Computed values

- tetragonal AgO₄I [I4̄2m], (110) surface plane, 7.4 Å slab: PBEsol ionization energy 6.74 eV